| Crystal | Symmetry | Case | Method | Remark | Result |
|---|---|---|---|---|---|
| tetragonal SrRuAgP | P4/nmm | - | DFT-PBEsol | - | D(E) averaged from about 0.2 eV below to about 0.2 eV above EF 0.484 states/eV per atom |
| Pb3SnSSe3 | P1 | - | DD-r2SCANH | - | calculated maximum bandgap in the neighbourhood of the Fermi energy 0.612 eV; calculated HOMO-LUMO energy gap ΔEHL 0.612 eV |
| TaNbO5 | Cm | - | DFT-HSE06 | - | Debye temperature ΘD from the average sound velocity 300.9 K |
| Ti₄GaC₃ MAX phase | - | point defect Nb_Ti (3-fold site), Nb doping level: 12.5% | DFT-r2SCAN | - | D(E) averaged from about 0.4 eV below to about 0.4 eV above EF 0.276 states/eV per atom |
| BaIrGa2 | R-3m | - | HISS | - | calculated bandgap 0.00 eV |
| rhombohedral Bi | R-3m | K substituting for Bi, 1 in 32 | DFT-r2SCAN | - | D(E) averaged from about 0.4 eV below to about 0.4 eV above EF 0.281 states/eV per atom |
| 1T-silicon ditelluride | P3̄m1 | point defect As_Te, 1 in every 36 substituted | r2SCAN+D3(BJ) | doubtful | D(E) averaged from about 0.4 eV below to about 0.4 eV above EF 0.354 states/eV per atom |
| Mn8V3FeAl4 | Pm-3m | - | DFT-PBEsol | doubtful | calculated bandgap 0.00 eV |
| Au2AgZn4 | R-3m | (10-11) surface, 3.7 Å film | DFT-PBEsol | - | D(E) averaged from about 0.2 eV below to about 0.2 eV above EF 0.284 states/eV per atom |
| Co₃Ga | - | film, in (100) orientation,, roughly 7 Å in thickness, outermost Ga sites occupied by In | DFT-PBEsol | - | workfunction 4.66 eV |
| hexagonal Hf₂GaN | P6₃/mmc | point defect Gaᵢ⁰, 32-atom supercell, referenced to the pure elements | DFT-HSE06 | doubtful: it includes the strain energy of another functional's geometry | E_form 0.86 eV |
| triclinic H₂CuFe₂As₂O₁₀ | P1̄ | point defect V_O⁰ (next to 1 As and 1 Fe), 34 atoms per supercell | DFT-r2SCAN | not the ground state | net magnetic moment of the simulation cell (spin only) 22 μ_B; maximum local spin moment 4.038 μ_B |